Computed values

CoCuAl3 (space group P3m1), (11-20) surface, 4.0 Å film by MACE-MPA-0 (machine-learned potential) => specific surface energy 1.42 J m⁻²
Ga₂In₃As₅ (space group Cm), neutral vacancy on the As sublattice (site 4 of 5), periodic cell with 40 atoms by LDA (remark: doubtful) => total spin magnetic moment of the cell 0.000 Bohr magnetons, largest local magnetic moment (spin contribution) 0.000 Bohr magnetons